First-principles data

HSE gives interstitial F in ZrO2 in Pca21 (with the pure elements as reservoirs) (remark: a lower state may be missing; the guest may have taken a host atom's site; not checked against measurements) a formation energy at the VBM for charge state +1 of -2.38 eV.
r2SCAN with HSE06 band edges predicts that a Ni interstitial in sinoite (Si2ON2) (dopant-favourable growth limit, μ_Ni − μ_Ni(elemental) = -0.02 eV) (remark: a lower state may be missing; an unsure finite-size correction; not checked against measurements) has a formation energy at the VBM for charge state +2 of -1.55 eV, a formation energy at the VBM for charge state -3 of 20.83 eV and a formation energy at the VBM for charge state -4 of 27.36 eV.
HSE gives interstitial Cr in Ta3N5 in Cmcm (with the pure elements as reservoirs) (remark: a lower state may be missing; an unsure finite-size correction; a hybrid suits this metal reservoir poorly; not checked against measurements) a formation energy at the VBM for charge state +6 of -4.96 eV.
r2SCAN with HSE06 band edges gives Hf-site Ru in zircon-type HfSiO4 (dopant-favourable growth limit, (Δμ_Ru, Δμ_Hf) = (-1.39, -9.45) eV with respect to the elements) (remark: not checked against measurements) a formation energy at the VBM for charge state +2 of 0.64 eV, a formation energy at the VBM for charge state +1 of 1.35 eV, a formation energy at the VBM for charge state 0 of 3.09 eV, a formation energy at the VBM for charge state -1 of 6.04 eV, a formation energy at the VBM for charge state -2 of 10.95 eV and a formation energy at the VBM for charge state -3 of 17.49 eV.
r2SCAN+rVV10 with HSE06 band edges gives a W interstitial in zincblende ZnTe (dopant-favourable growth limit, μ_W − μ_W(elemental) = 0 eV) (remark: a lower state may be missing; not checked against measurements) a formation energy at the VBM for charge state +2 of 3.50 eV, a formation energy at the VBM for charge state +1 of 4.29 eV, a formation energy at the VBM for charge state 0 of 5.66 eV, a formation energy at the VBM for charge state -1 of 8.09 eV, a formation energy at the VBM for charge state -2 of 9.88 eV and a formation energy at the VBM for charge state -3 of 12.46 eV.
r2SCAN+rVV10 with HSE06 band edges predicts that Mo-site Ge in rhombohedral MoS2 (dopant-favourable growth limit, (Δμ_Ge, Δμ_Mo) = (0, -1.77) eV with respect to the elements) (remark: the defect may not keep this charge in a larger cell; an unsure finite-size correction; not checked against measurements) has a formation energy at the VBM for charge state -3 of 6.93 eV.
r2SCAN with HSE06 band edges gives Li-site Cr in rhombohedral NbLiO3 in R3c, No. 161 (dopant-favourable growth limit, (Δμ_Cr, Δμ_Li) = (-0.8, -2) eV with respect to the elements) (remark: an unsure finite-size correction; not checked against measurements) a formation energy at the VBM for charge state +5 of -12.32 eV.
r2SCAN with HSE06 band edges gives O-site Br in anatase TiO2 in I41/amd, No. 141 (dopant-favourable growth limit, (Δμ_Br, Δμ_O) = (-1.27, -3.99) eV with respect to the elements) (remark: not checked against measurements) a formation energy at the VBM for charge state +5 of -5.88 eV, a formation energy at the VBM for charge state +4 of -4.56 eV, a formation energy at the VBM for charge state +3 of -3.66 eV, a formation energy at the VBM for charge state +2 of -1.83 eV, a formation energy at the VBM for charge state +1 of -0.74 eV and a defect formation energy with E_F halfway between the VBM and CBM of 1.08 eV.